- Y4Cu3In (Pmm2): DFT (r2SCAN) magnetization 0.010 T, P(E_F) -5 %
- Tl₃Y₃USe₈ (R3̄m): r²SCAN+rVV10 magnetization 0.051 T
- KMnH2Cl8 (P-1): r²SCAN+U+rVV10 magnetization 0.080 T
- Yb₄Rh₇As₆ (Im3̄m): DFT (r2SCAN) magnetization 0.066 T
- Tl₂PuS₂Cl₂ (Cmcm): r²SCAN+rVV10 magnetization 0.23 T
- VFeSb (P3̄m1): DFT (r2SCAN) magnetization 0.23 T, P(E_F) -57 %
- double perovskite La₂CoFeO₆ (P2₁/c): r²SCAN+U magnetization 0.50 T
- (O₂)RhF₆ (P1̄): r²SCAN+rVV10 magnetization 0.098 T, P(E_F) -100 %
- K₂AmO₃ (C2/m): DFT (r2SCAN) magnetization 0.57 T
- Gd₃U₂O₁₀ (Cm): r²SCAN+U magnetization 0.36 T
- K₂NpPu₂S₆ (C2/m): r²SCAN+rVV10 magnetization 0.48 T